First-principles data

| Compound | Case | Theory | Remark | Result |
|---|---|---|---|---|
| amorphous mixed oxide of indium, gallium and zinc in the atomic proportions 1:4:1 | Ga atom (bonded to 4 O; 3.60 Å from the defect) at an O vacancy (charge 0; the missing O was bonded to 3 Ga; nearest metals Ga at 1.4 Å, Ga at 1.7 Å, Ga at 2.4 Å, Ga at 3.5 Å and In at 3.6 Å) | LAK on r²SCAN geometries | such values missed their lab check; a learned potential made the glass | ⁷¹Ga quadrupolar coupling constant C_Q -17.9 MHz |
| amorphous InGaO_x (In/Ga = 1/2) | Ga atom (bonded to 4 O at 1.85 to 1.88 Å) (the lower in coupling of 2 such), melt-quench model no. 3, without defects | LAK on r²SCAN geometries | such values missed their lab check; a learned potential made the glass | ⁷¹Ga quadrupolar coupling constant C_Q -22.4 MHz |
| amorphous GaZnO_x (Ga/Zn = 2/1) | Ga atom (bonded to 4 O; 3.41 Å from the defect) at an O vacancy (charge +2; the missing O was bonded to 2 Ga and 1 Zn; nearest metals Ga at 1.8 Å, Zn at 2.3 Å, Ga at 2.4 Å, Ga at 3.1 Å and Ga at 3.1 Å) | LAK on r²SCAN geometries | such values missed their lab check; a learned potential made the glass | ⁷¹Ga quadrupolar coupling constant C_Q -20.9 MHz |
| amorphous GaZnO_x (Ga/Zn = 1/1) | Ga atom (bonded to 5 O at 1.89 to 2.07 Å), melt-quench model no. 8, without defects | r²SCAN with semicore states | such values missed their lab check; a learned potential made the glass | ⁷¹Ga quadrupolar coupling constant C_Q 8.0 MHz |
| amorphous-phase Ga<sub>2</sub>O<sub>3</sub> | Ga atom (bonded to 5 O at 1.88 to 2.00 Å) (the higher in coupling of 2 such), melt-quench model no. 5, without defects | r²SCAN with semicore states | such values missed their lab check; a learned potential made the glass; the sign means little, as η is near 1 | ⁷¹Ga quadrupolar coupling constant C_Q 22.2 MHz |
| amorphous mixed oxide of indium, gallium and zinc in the atomic proportions 2:3:1 | Ga atom (bonded to 4 O; 3.35 Å from the defect) at interstitial H (charge -1; as a hydroxyl; nearest metals Zn at 2.4 Å, Zn at 2.5 Å, In at 2.6 Å, Ga at 2.9 Å and Ga at 3.3 Å) | HSE06 on r²SCAN geometries | such values missed their lab check; a learned potential made the glass; metals trap two of the electrons, and in HSE06 such forms are almost never as stable as charge +1; includes a lasting rearrangement of the glass | ⁷¹Ga quadrupolar coupling constant C_Q 8.6 MHz |
| amorphous InGaO_x (In/Ga = 1/5) | Ga atom (neighbours O at 1.84, 1.92 and 2.02 Å; H at 1.58 Å; nearest metal Ga at 2.89 Å; 1.58 Å from the defect) at an O vacancy holding one H (charge -1; as H on metal; the missing O was bonded to 3 Ga; nearest metals Ga at 2.0 Å, Ga at 2.2 Å, Ga at 2.2 Å, Ga at 3.4 Å and In at 3.5 Å) | r2SCAN | such values missed their lab check; a learned potential made the glass; it may ionize in a larger cell; metals trap two of the electrons, and in HSE06 such forms are almost never as stable as charge +1 | ⁷¹Ga quadrupolar coupling constant C_Q 25.2 MHz; electric-field-gradient (EFG) asymmetry η 0.42 |
| amorphous Ga-Zn oxide (Ga:Zn = 5:1) | Ga atom (bonded to 4 O at 1.81 to 1.90 Å), defect-free, quenched sample 4 | r²SCAN with semicore states | such values missed their lab check; a learned potential made the glass | ⁷¹Ga quadrupolar coupling constant C_Q -20.6 MHz |